Calculated properties

We ran HISS + transition-state theory with r2SCAN prefactors on interstitial H in amorphous Sn-Zn-O with an Sn/Zn atomic ratio of 1/2 (mean value over the sites) (remark: a learned potential made the glass; not checked against measurements; in r2SCAN it would probably ionise first at some sites) and found that its base-10 logarithm of the transition-state-theory rate (per second) of the lowest-barrier H hop between metal neighbors, q = -1, 100 °C is -1.1, its base-10 logarithm of the transition-state-theory rate (per second) of the lowest-barrier H hop between metal neighbors, q = -1, 250 °C is 2.9 and its base-10 logarithm of the transition-state-theory rate (per second) of the lowest-barrier H hop between metal neighbors, q = -1, 400 °C is 5.2.
When one H substituting for O in amorphous In-Ga-Sn oxide (In:Ga:Sn = 4:1:1) (mean value over the sites) is calculated with HISS + transition-state theory with r2SCAN prefactors (remark: a learned potential made the glass; not checked against measurements; in r2SCAN it would probably ionise first at some sites), the log10 of the hop rate (s⁻¹) for the lowest-barrier jump of metal-bound H to form a hydroxyl, charge state +1, 100 °C is -2.7, the log10 of the hop rate (s⁻¹) for the lowest-barrier jump of metal-bound H to form a hydroxyl, charge state +1, 250 °C is 1.8 and the log10 of the hop rate (s⁻¹) for the lowest-barrier jump of metal-bound H to form a hydroxyl, charge state +1, 400 °C is 4.4.
When a substitutional H on an O site in amorphous indium tantalum oxide (In/Ta = 5/1) (mean value over the sites) is calculated with HSE06 + transition-state theory with r2SCAN prefactors (remark: a learned potential made the glass; not checked against measurements; in r2SCAN it would probably ionise first at some sites), the base-10 logarithm of the transition-state-theory rate (per second) of the lowest-barrier H hop between metal neighbors, q = +1, 100 °C is -2.7, the base-10 logarithm of the transition-state-theory rate (per second) of the lowest-barrier H hop between metal neighbors, q = +1, 250 °C is 1.8 and the base-10 logarithm of the transition-state-theory rate (per second) of the lowest-barrier H hop between metal neighbors, q = +1, 400 °C is 4.4.
We ran DD-PBE0 + transition-state theory with r2SCAN prefactors on an O vacancy holding two H in amorphous Ga-Zn oxide (Ga:Zn = 1:1) (mean over sites) (remark: a learned potential made the glass; not checked against measurements) and found that its log10 of the rate per second for two H on metal sites converting to one H on metal and a hydroxyl, lowest-barrier path, charge 0, at 100 °C is -6.7, its log10 of the rate per second for two H on metal sites converting to one H on metal and a hydroxyl, lowest-barrier path, charge 0, at 250 °C is -1.0 and its log10 of the rate per second for two H on metal sites converting to one H on metal and a hydroxyl, lowest-barrier path, charge 0, at 400 °C is 2.1.
When a single Cl-for-O substitution in an amorphous oxide with cation composition In:Ga:Zn = 1:1:4 (mean value over the sites) is calculated with HISS + transition-state theory with r2SCAN prefactors (remark: a learned potential made the glass; not checked against measurements; a lower hop is often missed; one hop doesn't show how mobile it is), the log10 of the lowest-barrier hop rate per second, charge +1, Cl moving to another site, at 100 °C is -5.6, the log10 of the lowest-barrier hop rate per second, charge +1, Cl moving to another site, at 250 °C is -0.3 and the log10 of the lowest-barrier hop rate per second, charge +1, Cl moving to another site, at 400 °C is 2.6.
When Cl on O's site in amorphous In-Ga-Zn oxide (In:Ga:Zn = 1:3:6) (mean over sites) is calculated with HISS + transition-state theory with r2SCAN prefactors (remark: a learned potential made the glass; not checked against measurements; a lower hop is often missed; one hop doesn't show how mobile it is), the log10 of the lowest-barrier hop rate per second, charge +1, Cl moving to another site, at 100 °C is -4.2, the log10 of the lowest-barrier hop rate per second, charge +1, Cl moving to another site, at 250 °C is 0.8 and the log10 of the lowest-barrier hop rate per second, charge +1, Cl moving to another site, at 400 °C is 3.6.
When H in an interstitial position in amorphous In-Ga-Sn-Zn oxide (In:Ga:Sn:Zn = 2:1:1:2) (mean value over the sites) is calculated with HSE06 + transition-state theory with r2SCAN prefactors (remark: a learned potential made the glass; not checked against measurements), the log10 of the intersite proton jump rate in Hz at 100 °C, lowest-barrier hop between O sites, charge state +1 is 4.3, the log10 of the intersite proton jump rate in Hz at 250 °C, lowest-barrier hop between O sites, charge state +1 is 6.8 and the log10 of the intersite proton jump rate in Hz at 400 °C, lowest-barrier hop between O sites, charge state +1 is 8.2.
When interstitial H in amorphous In-Y oxide (In:Y = 5:1) (mean over sites) is calculated with DD-PBE0 + transition-state theory with r2SCAN prefactors (remark: a learned potential made the glass; not checked against measurements), the log10 of the intersite proton jump rate in Hz at 100 °C, lowest-barrier hop between O sites, charge state +1 is 4.8 and the log10 of the intersite proton jump rate in Hz at 250 °C, lowest-barrier hop between O sites, charge state +1 is 7.2.
When interstitial hydrogen in amorphous indium tungsten zinc oxide (In:W:Zn = 3:1:2) (mean value over the sites) is calculated with r2SCAN + transition-state theory (remark: a learned potential made the glass; not checked against measurements), the log10 of the hop rate (s⁻¹) for the lowest-barrier jump of metal-bound H to form a hydroxyl, charge state -1, 100 °C is 1.2, the log10 of the hop rate (s⁻¹) for the lowest-barrier jump of metal-bound H to form a hydroxyl, charge state -1, 250 °C is 4.6 and the log10 of the hop rate (s⁻¹) for the lowest-barrier jump of metal-bound H to form a hydroxyl, charge state -1, 400 °C is 6.5.
We ran HSE06 (relaxed in HSE06) + transition-state theory with r2SCAN prefactors on interstitial hydrogen in amorphous indium gallium magnesium oxide (In:Ga:Mg = 1:1:1) (mean value over the sites) (remark: a learned potential made the glass; not checked against measurements; only 9 of 18 sites gave a value; a larger cell would probably lower r2SCAN's barrier at some sites) and found that its log10 of the hop rate (s⁻¹) for the lowest-barrier jump of metal-bound H to form a hydroxyl, charge state -1, 100 °C is -1.4, its log10 of the hop rate (s⁻¹) for the lowest-barrier jump of metal-bound H to form a hydroxyl, charge state -1, 250 °C is 2.8 and its log10 of the hop rate (s⁻¹) for the lowest-barrier jump of metal-bound H to form a hydroxyl, charge state -1, 400 °C is 5.1.
We ran r2SCAN + transition-state theory on interstitial N₂ in amorphous In-Ga-O (In:Ga = 2:1) (averaged over void-adjacent sites) (remark: a learned potential made the glass; not checked against measurements; a lower hop is often missed; one hop doesn't show how mobile it is) and found that its lg of the lowest-barrier N₂ hop rate in s⁻¹ at 100 °C and charge 0 is -16.4, its lg of the lowest-barrier N₂ hop rate in s⁻¹ at 250 °C and charge 0 is -8.1 and its lg of the lowest-barrier N₂ hop rate in s⁻¹ at 400 °C and charge 0 is -3.5.
When interstitial hydrogen in amorphous indium tin zinc oxide (In:Sn:Zn = 1:1:1) (mean value over the sites) is calculated with HSE06 (relaxed in HSE06) + transition-state theory with r2SCAN prefactors (remark: a learned potential made the glass; not checked against measurements; leaves out hops that are too fast for the theory, which lowers the mean), the log10 of the intersite proton jump rate in Hz at 100 °C, lowest-barrier hop between O sites, charge state +1 is 4.2, the log10 of the intersite proton jump rate in Hz at 250 °C, lowest-barrier hop between O sites, charge state +1 is 6.8 and the log10 of the intersite proton jump rate in Hz at 400 °C, lowest-barrier hop between O sites, charge state +1 is 8.2.
When oxygen vacancy in amorphous indium–tin–zinc oxide (In:Sn:Zn atomic ratio 3:1:2) (mean value over the sites) is calculated with r2SCAN + transition-state theory (remark: a learned potential made the glass; not checked against measurements; leaves out hops that are too fast for the theory, which lowers the mean), the log10 of the vacancy jump rate in Hz at 250 °C, lowest-barrier jump, charge state +2 is 6.8 and the log10 of the vacancy jump rate in Hz at 400 °C, lowest-barrier jump, charge state +2 is 8.2.
When an interstitial H₂ molecule in amorphous In-Ga-Zn oxide (In:Ga:Zn = 3:1:1) (averaged over void-adjacent sites) is calculated with r2SCAN + transition-state theory (remark: a learned potential made the glass; not checked against measurements), the lg of the lowest-barrier H₂ hop rate in s⁻¹ at 100 °C and charge 0 is -2.4, the lg of the lowest-barrier H₂ hop rate in s⁻¹ at 250 °C and charge 0 is 1.8 and the lg of the lowest-barrier H₂ hop rate in s⁻¹ at 400 °C and charge 0 is 4.1.
When the interstitial O₂ molecule in Ga₂O₃ (amorphous) (averaged over void-adjacent sites) is calculated with r2SCAN + transition-state theory (remark: a learned potential made the glass; not checked against measurements; only 4 of 8 sites gave a value; it may sooner change its charge at most sites; a lower hop is often missed; one hop doesn't show how mobile it is), the lg of the lowest-barrier O₂ hop rate in s⁻¹ at 100 °C and charge 0 is -23.3, the lg of the lowest-barrier O₂ hop rate in s⁻¹ at 250 °C and charge 0 is -13.2 and the lg of the lowest-barrier O₂ hop rate in s⁻¹ at 400 °C and charge 0 is -7.6.
When a 2H-filled V_O in a-InGaZnO₄ (cooled at 3 K/ps) (mean value over the sites) is calculated with HISS + transition-state theory with r2SCAN prefactors (remark: a learned potential made the glass; not checked against measurements; in r2SCAN it would probably ionise first at some sites), the log10 of the lowest-barrier hop rate per second, two H on metals → H₂, charge 0, 100 °C is -6.6, the log10 of the lowest-barrier hop rate per second, two H on metals → H₂, charge 0, 250 °C is -0.9 and the log10 of the lowest-barrier hop rate per second, two H on metals → H₂, charge 0, 400 °C is 2.3.
We ran HSE06 + transition-state theory with r2SCAN prefactors on interstitial H in amorphous In-W oxide (In:W = 5:1) (mean over sites) (remark: a learned potential made the glass; not checked against measurements; in r2SCAN it would probably ionise first at some sites) and found that its base-10 logarithm of the transition-state-theory rate (per second) of the lowest-barrier H hop between metal neighbors, q = -1, 100 °C is 4.1, its base-10 logarithm of the transition-state-theory rate (per second) of the lowest-barrier H hop between metal neighbors, q = -1, 250 °C is 6.6 and its base-10 logarithm of the transition-state-theory rate (per second) of the lowest-barrier H hop between metal neighbors, q = -1, 400 °C is 8.0.
We ran HISS + transition-state theory with r2SCAN prefactors on interstitial F in amorphous In-Ga-Zn oxide (In:Ga:Zn = 1:4:1) (mean over sites) (remark: a learned potential made the glass; not checked against measurements; a lower hop is often missed; one hop doesn't show how mobile it is) and found that its log10 of the lowest-barrier hop rate per second, charge -1, F moving to another site, at 100 °C is -2.8, its log10 of the lowest-barrier hop rate per second, charge -1, F moving to another site, at 250 °C is 1.7 and its log10 of the lowest-barrier hop rate per second, charge -1, F moving to another site, at 400 °C is 4.2.
We ran HSE06 (relaxed in HSE06) + transition-state theory with r2SCAN prefactors on interstitial F in amorphous In-Zn-O with an In/Zn atomic ratio of 1/1 (mean value over the sites) (remark: a learned potential made the glass; not checked against measurements; a lower hop is often missed; one hop doesn't show how mobile it is; leaves out hops that are too fast for the theory, which lowers the mean) and found that its log10 of the lowest-barrier hop rate per second, charge -1, F moving to another site, at 100 °C is -1.5, its log10 of the lowest-barrier hop rate per second, charge -1, F moving to another site, at 250 °C is 2.5 and its log10 of the lowest-barrier hop rate per second, charge -1, F moving to another site, at 400 °C is 4.7.
When interstitial H in amorphous In-Al oxide (In:Al = 2:1) (mean over sites) is calculated with HSE06 + transition-state theory with r2SCAN prefactors (remark: a learned potential made the glass; not checked against measurements; only 6 of 12 sites gave a value; in r2SCAN it would probably ionise first at most sites; a larger cell would probably lower r2SCAN's barrier at some sites), the log10 of the hop rate (s⁻¹) for the lowest-barrier jump of metal-bound H to form a hydroxyl, charge state -1, 100 °C is -0.5, the log10 of the hop rate (s⁻¹) for the lowest-barrier jump of metal-bound H to form a hydroxyl, charge state -1, 250 °C is 3.4 and the log10 of the hop rate (s⁻¹) for the lowest-barrier jump of metal-bound H to form a hydroxyl, charge state -1, 400 °C is 5.6.
When interstitial oxygen in amorphous indium gallium zinc oxide (In:Ga:Zn = 5:1:6) (mean value over the sites) is calculated with HSE06 (relaxed in HSE06) + transition-state theory with r2SCAN prefactors (remark: a learned potential made the glass; not checked against measurements; it may sooner change its charge at most sites; a lower hop is often missed), the log10 of the lowest-barrier hop rate per second, charge 0, O-O bond passing to another pair of O, at 100 °C is -6.4, the log10 of the lowest-barrier hop rate per second, charge 0, O-O bond passing to another pair of O, at 250 °C is -0.8 and the log10 of the lowest-barrier hop rate per second, charge 0, O-O bond passing to another pair of O, at 400 °C is 2.3.
When a substitutional H on an O site in amorphous indium germanium oxide (In/Ge = 5/1) (mean value over the sites) is calculated with DD-PBE0 + transition-state theory with r2SCAN prefactors (remark: a learned potential made the glass; not checked against measurements; in r2SCAN it would probably ionise first at some sites), the log10 of the hop rate (s⁻¹) for the lowest-barrier jump of metal-bound H to form a hydroxyl, charge state +1, 100 °C is -0.5, the log10 of the hop rate (s⁻¹) for the lowest-barrier jump of metal-bound H to form a hydroxyl, charge state +1, 250 °C is 3.4 and the log10 of the hop rate (s⁻¹) for the lowest-barrier jump of metal-bound H to form a hydroxyl, charge state +1, 400 °C is 5.6.
When the interstitial N₂ molecule in In₂O₃ (amorphous) (averaged over void-adjacent sites) is calculated with r2SCAN + transition-state theory (remark: a learned potential made the glass; not checked against measurements; a lower hop is often missed; one hop doesn't show how mobile it is), the lg of the lowest-barrier N₂ hop rate in s⁻¹ at 100 °C and charge 0 is -6.9, the lg of the lowest-barrier N₂ hop rate in s⁻¹ at 250 °C and charge 0 is -1.4 and the lg of the lowest-barrier N₂ hop rate in s⁻¹ at 400 °C and charge 0 is 1.7.
We ran DD-PBE0 + transition-state theory with r2SCAN prefactors on interstitial H in amorphous In-Sn-O with an In/Sn atomic ratio of 5/1 (mean value over the sites) (remark: a learned potential made the glass; not checked against measurements; in r2SCAN it would probably ionise first at most sites; a larger cell would probably lower r2SCAN's barrier at some sites) and found that its base-10 logarithm of the transition-state-theory rate (per second) of the lowest-barrier H hop between metal neighbors, q = -1, 100 °C is 2.4, its base-10 logarithm of the transition-state-theory rate (per second) of the lowest-barrier H hop between metal neighbors, q = -1, 250 °C is 5.6 and its base-10 logarithm of the transition-state-theory rate (per second) of the lowest-barrier H hop between metal neighbors, q = -1, 400 °C is 7.4.